Formula  Symmetry  Case  Functional  Result
Al5GaN5As  P1  +2.4% biaxial strain in the (001) plane  HSE06  longest distance from N to its first shell of neighbours 2.079 Å; strain normal to the (001) plane -1.929 %
Cu2CdSnTe4  I-42m  -  B3PW91  calculated smallest direct gap 0.934 eV
Sc5PdGa4  P4/mmm  -  HSE06  elastic constant C33 108.7 GPa; elastic constant C44 67.71 GPa; Poisson's ratio (Hill average) 0.310; longitudinal speed of sound in a polycrystal 5.023 km/s; transverse speed of sound in a polycrystal 2.636 km/s; elastic Debye temperature 330.9 K
ZnFeTa2  P4/mmm  -  PBEsol  elastic constant C13 150.8 GPa; elastic constant C33 258.3 GPa; elastic constant C44 107.7 GPa; Poisson's ratio (Hill average) 0.317; longitudinal speed of sound in a polycrystal 4.773 km/s; transverse speed of sound in a polycrystal 2.470 km/s
CsInHgSe2  Cmme  -  PBEsol  formation energy -0.43 eV per atom
PdPtCo2  Pmmm  at the lattice parameters of Co2PtCu  PBEsol+DMFT  largest lasting moment of a d shell in the paramagnet 1.144 μB; largest instantaneous moment of a d shell 1.738 μB; mass enhancement of the quasiparticles 2.617
Ge5Si4C  Imm2  +1.5% isotropic strain within the (001) plane  PBEsol  volume 19.4 Å³ per atom
AuSrGe3  I4mm  -  HSE06  density of states within about 0.2 eV of the Fermi level 0.189 states/eV per atom